First-principles data

## copper (#225), +2% uniaxial strain along [110], other dimensions held
GFN1-xTB (tight binding) results
energy relative to the unstrained cell: 1.883 meV/atom
uniaxial stress, positive in tension: 1.988 GPa

## K2SeI4 (#139), +1.12% shear strain between [001] and [110]
DFT-PBEsol results
energy relative to the unstrained cell: 0.065 meV/atom
shear stress: 0.045 GPa

## CuCdAlS3 (#8), +2% biaxial strain in the (001) plane, other dimensions held
DFT (r2SCAN) results
energy relative to the unstrained cell: 8.274 meV/atom
mean in-plane stress, positive in tension: 3.091 GPa

## In2GaTe3 (#164), +1% biaxial strain in the (0001) plane
vdW-DF2 results
remark: doubtful
energy relative to the unstrained cell: 1.133 meV/atom

## chalcopyrite zinc silicon nitride, +3% biaxial strain in the (110) plane, other dimensions held
DFT (r2SCAN) results
energy relative to the unstrained cell: 28.46 meV/atom
mean in-plane stress, positive in tension: 13.93 GPa

## Ba2AuSb (Fm-3m), +4.5% biaxial strain in the (001) plane
DFT-PBEsol results
energy relative to the unstrained cell: 30.27 meV/atom
mean in-plane stress, positive in tension: 3.187 GPa

## α-germanium(II) telluride (#160), +1% biaxial strain in the (0001) plane
DFT (r2SCAN) results
energy relative to the unstrained cell: 1.574 meV/atom
mean in-plane stress, positive in tension: 0.894 GPa

## Cs2LiInCl6 (P-3m1), +1.5% uniaxial strain along [1-100], other dimensions held
DFT (r2SCAN) results
energy relative to the unstrained cell: 0.556 meV/atom
uniaxial stress, positive in tension: 0.402 GPa

## Mg2Cd3S3Se2 (R3m), +3% biaxial strain in the (0001) plane
optB88-vdW results
energy relative to the unstrained cell: 12.33 meV/atom
mean in-plane stress, positive in tension: 2.502 GPa

## Ca3As2P (#189), -0.75% uniaxial strain along [0001]
DFT (r2SCAN) results
energy relative to the unstrained cell: 0.442 meV/atom
uniaxial stress, positive in tension: -0.765 GPa

## 2H-WS2 (P63/mmc), -1.5% uniaxial strain along [1-100]
GFN1-xTB (tight binding) results
remark: doubtful: it relaxed to a cell whose proportions differ from the given one's by over 8%
energy relative to the unstrained cell: 2.438 meV/atom
uniaxial stress, positive in tension: -3.089 GPa

## CsSnGaF6 (P1), -1.2% uniaxial strain along [001]
SG4 results
energy relative to the unstrained cell: 0.364 meV/atom
uniaxial stress, positive in tension: -0.166 GPa